{"compound": "(001) tetragonal Ta2Se surface", "space_group": "P4/nmm", "method": "optB86b-vdW", "WF [eV]": 3.9}
{"compound": "Mn2TiO4", "space_group": "P4322", "system": "neutral O vacancy", "method": "r²SCAN+U", "ΔM_tot per vacancy [μ_B]": 0.00}
{"compound": "LaNi4Ge", "space_group": "Cmmm", "method": "DFT-r2SCAN", "ρ [g/cm3]": 8.50, "energy relative to competing phases [meV atom⁻¹]": -4, "E_coh [eV atom⁻¹]": 4.82, "D(E_F) [per eV per atom]": 0.71}
{"compound": "Nb4MoSe10", "space_group": "R3m", "method": "DFT-r2SCAN", "volume per atom [Å^3/atom]": 23}